First-principles data

Compound, Space group, Functional, Remark, Result, measured
SnMg₁₄Li, "Amm2, #38", revPBE, doubtful: it includes the strain energy of another functional's geometry, formation energy -0.03 eV per atom, -
ZnTe, -, r2SCAN meta-GGA, -, mean electron effective mass 0.11 electron masses, electron mass = 0.124 m_e (conduction band edge)